At the HSE06 hybrid DFT level, Ba4As (Pm-3m) shows a compression modulus of 17 GPa.

At the PET-MAD-S 1.6 (machine-learned potential) level, AgCuZnGeS4 (I-4) shows a compression modulus of 69 GPa.